First-principles data

The F_O-Y_Hf complex in hafnium(IV) oxide in No. 29 (charge +1, spin 1/2, on the O site with 3 Hf at a mean 2.10 Å, about C1 symmetry, nucleus: F with 2 Hf at 2.18 to 2.23 Å, 1 Y at 2.20 Å and 1 O at 2.40 Å, part of the defect, 3.16 Å from the atom with the most spin) was studied in HSE06 (remark: the electron may be partly the host's own; in a test radical the isotropic part was over 25% off the all-electron value), where its Fermi contact hyperfine constant for ¹⁹F equals -0.93 MHz and its ¹⁹F dipolar hyperfine coupling T (A∥ = A_iso + 2T) equals 1.53 MHz.
Within r2SCAN on HSE06 geometries, the Cl_O-F_O complex in m-zirconium(IV) oxide (charge -1, spin 1/2, on the O site with 3 Zr at a mean 2.09 Å and the O site with 3 Zr at a mean 2.09 Å, about C1 symmetry, nucleus: F with 3 Zr at 2.16 to 2.35 Å, part of the defect, 4.63 Å from the atom with the most spin) (remark: this charge is never the stable one; in a test radical the isotropic part was over 25% off the all-electron value) is found to have a Fermi contact hyperfine constant for ¹⁹F of 5.66 MHz and a ¹⁹F dipolar hyperfine coupling T (A∥ = A_iso + 2T) of 1.91 MHz.
Within r2SCAN on HSE06 geometries, Ga on In's site next to interstitial F in bixbyite In2O3 in Ia-3 (charge 0, spin 1/2, on the In site with 6 O at a mean 2.18 Å, about C1 symmetry, nucleus: F with 2 In at 2.11 to 2.14 Å and 1 O at 2.34 Å, part of the defect, 2.34 Å from the atom with the most spin) (remark: in a test radical the isotropic part was over 25% off the all-electron value) is found to have a Fermi contact hyperfine constant for ¹⁹F of 103 MHz and a ¹⁹F dipolar hyperfine coupling T (A∥ = A_iso + 2T) of 119 MHz.
Within DD-PBE0 on HSE06 geometries, the F_C-Sc_Si complex in 4H-carborundum (4H polytype, charge +1, spin 1/2, on the hexagonal site of C and the quasi-cubic site of Si, about Cs symmetry, nucleus: F with 2 Si at 1.88 to 1.89 Å and 1 Sc at 2.12 Å, part of the defect, 2.66 Å from the atom with the most spin) is found to have a Fermi contact hyperfine constant for ¹⁹F of 817 MHz, a ¹⁹F dipolar hyperfine coupling T (A∥ = A_iso + 2T) of 79.6 MHz and a spin density integrated over the atom's Voronoi cell of 0.106 electrons.